Calculated properties

SrCoGe2O6 (C2/c) was studied in r²SCAN+U, where its rms displacement u_rms of Ge along [100] at T = 298 K equals 0.064 Å, its Ge rms displacement from equilibrium along b, ⟨u_b²⟩^(1/2), at 298 K equals 0.072 Å, its r.m.s. amplitude of thermal vibration of Ge along the c-axis at T = 298 K equals 0.069 Å, its rms displacement u_rms of O along [100] at T = 298 K equals 0.087 Å, its O rms displacement from equilibrium along b, ⟨u_b²⟩^(1/2), at 298 K equals 0.089 Å and its r.m.s. amplitude of thermal vibration of O along the c-axis at T = 298 K equals 0.086 Å. HfVO4 (P2/c) was studied in r²SCAN+U, where its rms displacement u_rms of Hf along [100] at T = 298 K equals 0.057 Å, its Hf rms displacement from equilibrium along b, ⟨u_b²⟩^(1/2), at 298 K equals 0.054 Å, its r.m.s. amplitude of thermal vibration of Hf along the c-axis at T = 298 K equals 0.054 Å, its rms displacement u_rms of V along [100] at T = 298 K equals 0.053 Å, its V rms displacement from equilibrium along b, ⟨u_b²⟩^(1/2), at 298 K equals 0.057 Å and its r.m.s. amplitude of thermal vibration of V along the c-axis at T = 298 K equals 0.059 Å. PrRhO3 (Pnma) was studied in r²SCAN, where its rms displacement u_rms of Pr along [100] at T = 298 K equals 0.067 Å, its Pr rms displacement from equilibrium along b, ⟨u_b²⟩^(1/2), at 298 K equals 0.067 Å, its r.m.s. amplitude of thermal vibration of Pr along the c-axis at T = 298 K equals 0.072 Å, its rms displacement u_rms of Rh along [100] at T = 298 K equals 0.055 Å, its Rh rms displacement from equilibrium along b, ⟨u_b²⟩^(1/2), at 298 K equals 0.054 Å and its r.m.s. amplitude of thermal vibration of Rh along the c-axis at T = 298 K equals 0.058 Å. YNbRh2Bi2 (Pmn21) was studied in r²SCAN, where its rms displacement u_rms of Rh along [100] at T = 298 K equals 0.073 Å, its Rh rms displacement from equilibrium along b, ⟨u_b²⟩^(1/2), at 298 K equals 0.074 Å, its r.m.s. amplitude of thermal vibration of Rh along the c-axis at T = 298 K equals 0.073 Å, its rms displacement u_rms of Bi along [100] at T = 298 K equals 0.072 Å, its Bi rms displacement from equilibrium along b, ⟨u_b²⟩^(1/2), at 298 K equals 0.074 Å and its r.m.s. amplitude of thermal vibration of Bi along the c-axis at T = 298 K equals 0.071 Å. Sm(SeO3)Cl (Pnma) was studied in r²SCAN, where its rms displacement u_rms of Sm along [100] at T = 298 K equals 0.110 Å, its Sm rms displacement from equilibrium along b, ⟨u_b²⟩^(1/2), at 298 K equals 0.085 Å, its r.m.s. amplitude of thermal vibration of Sm along the c-axis at T = 298 K equals 0.090 Å, its rms displacement u_rms of Se along [100] at T = 298 K equals 0.106 Å, its Se rms displacement from equilibrium along b, ⟨u_b²⟩^(1/2), at 298 K equals 0.103 Å and its r.m.s. amplitude of thermal vibration of Se along the c-axis at T = 298 K equals 0.107 Å. Within r²SCAN, Hf2Hg (I4/mmm) is found to have a r.m.s. amplitude of thermal vibration of Hf along the c-axis at T = 298 K of 0.081 Å, a root-mean-square displacement of hafnium perpendicular to the c axis at 298 K of 0.078 Å, a r.m.s. amplitude of thermal vibration of Hg along the c-axis at T = 298 K of 0.115 Å and a root-mean-square displacement of mercury perpendicular to the c axis at 298 K of 0.102 Å. La2Mn2O3Se2 (I4/mmm) was studied in r²SCAN, where its r.m.s. amplitude of thermal vibration of La along the c-axis at T = 298 K equals 0.090 Å, its root-mean-square displacement of lanthanum perpendicular to the c axis at 298 K equals 0.073 Å, its r.m.s. amplitude of thermal vibration of Mn along the c-axis at T = 298 K equals 0.156 Å, its root-mean-square displacement of manganese perpendicular to the c axis at 298 K equals 0.092 Å, its r.m.s. amplitude of thermal vibration of O along the c-axis at T = 298 K equals 0.143 Å and its root-mean-square displacement of oxygen perpendicular to the c axis at 298 K equals 0.078 Å. Ba3(AsO4)2 (barium arsenate) (R-3m) was studied in r²SCAN, where its r.m.s. amplitude of thermal vibration of Ba along the c-axis at T = 298 K equals 0.081 Å, its root-mean-square displacement of barium perpendicular to the c axis at 298 K equals 0.106 Å, its r.m.s. amplitude of thermal vibration of As along the c-axis at T = 298 K equals 0.074 Å, its root-mean-square displacement of arsenic perpendicular to the c axis at 298 K equals 0.079 Å, its r.m.s. amplitude of thermal vibration of O along the c-axis at T = 298 K equals 0.103 Å and its root-mean-square displacement of oxygen perpendicular to the c axis at 298 K equals 0.124 Å.